formula; system; functional; remark; result
free-standing ZrO2 slab (parent phase: polar orthorhombic Pca21, orientation: (101), cation layers: 5); polar axis [001], no adsorbates, faces labeled by the initial (as-cut) polarization direction; LDA on r2SCAN+rVV10 geometries; "not checked against measurements; the film left that phase as it relaxed, and what it became depends on the search"; "surface excess energy per unit area relative to the parent crystal, averaged over both sides 1.881 J m⁻²; energy with respect to the bulk monoclinic (P21/c) phase 910.7 meV per cation; vacuum level step across the film (positive-polarization side minus negative-polarization side) 0.00 eV"
a free-standing (111) film of 5 cation layers cut from polar orthorhombic (Pca21) Hf0.5Zr0.5O2; polar axis c, Hf and Zr in alternate planes, with 6 H2O taken up on each face per 45 Å² cell; PBEsol on r2SCAN+rVV10 geometries; "not checked against measurements; includes the effect of the field from its faces' net charge"; "slab energy in excess of the bulk crystal and free H2O at 0 K, divided by the total area of both surfaces -0.746 J m⁻²; total energy referenced to the bulk monoclinic (P21/c) crystal and isolated H2O molecules at T = 0 K -156.0 meV per cation"
free-standing HfO2 slab (parent phase: polar orthorhombic Pca21, orientation: (101), cation layers: 8); bulk P along [001], NH3 surface density of 3 per 36 Å² on each of the two faces; r2SCAN on r2SCAN+rVV10 geometries; "not checked against measurements; includes the effect of the field from its faces' net charge; it may have no barrier to the lower form; only metastable"; "slab energy in excess of the bulk crystal and free NH3 at 0 K, divided by the total area of both surfaces 0.695 J m⁻²; total energy referenced to the bulk monoclinic (P21/c) crystal and isolated NH3 molecules at T = 0 K 259.0 meV per cation; ΔE_ads per NH3 vs. the bare slab (exothermic if negative) -1.063 eV"